Relaxed structures from a DFT study of the gas-phase silylation V(N(CH3)2)4 + SiH4 → V(N(CH3)2)3(SiH3) + HN(CH3)2

They can include metastable forms and fragments. Learned potentials proposed many of the starting structures.

A free molecule (6 C, 21 H, 3 N, 1 Si and 1 V atoms, doublet), relaxed in ωB97X-D3(BJ):
32
pbc="F F F"
V 0.205 0.073 0.135
C -0.954 2.627 -0.498
H -0.225 2.508 -1.311
H -1.949 2.823 -0.941
H -0.665 3.515 0.094
N -0.981 1.435 0.331
C -1.873 1.54 1.472
H -1.807 0.634 2.091
H -2.921 1.668 1.144
H -1.606 2.406 2.105
C -1.747 -2.014 0.844
H -1.846 -2.861 0.138
H -2.445 -1.225 0.526
H -2.068 -2.372 1.841
N -0.395 -1.501 0.881
C 0.6 -2.5 1.22
H 0.472 -2.863 2.257
H 0.556 -3.376 0.544
H 1.614 -2.069 1.157
C -0.058 -0.026 -2.792
H -0.267 -1.021 -3.231
H -1.023 0.444 -2.545
H 0.429 0.587 -3.574
N 0.768 -0.122 -1.609
C 2.034 -0.793 -1.834
H 2.583 -0.907 -0.884
H 2.687 -0.209 -2.51
H 1.898 -1.799 -2.276
Si 1.943 1.151 1.552
H 1.461 1.41 2.946
H 3.207 0.356 1.708
H 2.372 2.483 1.019

The products' complex (8 C, 28 H, 4 N, 1 Si and 1 V atoms, doublet), relaxed in ωB97X-D3(BJ):
42
pbc="F F F"
V 0.185 -0.003 0.251
C -1.375 -0.15 -2.469
H -1.326 -1.17 -2.07
H -2.291 0.321 -2.09
H -1.426 -0.185 -3.573
N -0.212 0.618 -1.999
C -0.224 1.974 -2.569
H 0.632 2.553 -2.197
H -1.147 2.491 -2.28
H -0.182 1.947 -3.672
C -2.399 -0.213 1.491
H -2.704 0.348 2.398
H -3.327 -0.539 0.981
H -1.865 -1.114 1.825
N -1.56 0.589 0.623
C -2.219 1.805 0.213
H -1.516 2.475 -0.298
H -2.602 2.357 1.094
H -3.091 1.629 -0.453
C 2.014 -0.999 2.313
H 1.822 -1.607 3.218
H 2.28 -1.668 1.486
H 2.885 -0.351 2.525
N 0.839 -0.215 1.975
C 0.506 0.708 3.048
H -0.389 1.29 2.791
H 1.336 1.414 3.245
H 0.313 0.156 3.987
C 1.331 -2.01 -1.74
H 2.078 -2.808 -1.566
H 1.898 -1.154 -2.139
H 0.646 -2.382 -2.53
N 0.655 -1.671 -0.507
C 0.203 -2.866 0.185
H -0.548 -3.427 -0.407
H -0.255 -2.605 1.149
H 1.042 -3.561 0.391
Si 2.018 1.648 -0.008
H 3.154 1.523 0.957
H 1.534 3.062 0.143
H 0.619 0.165 -2.359
H 2.67 1.625 -1.364
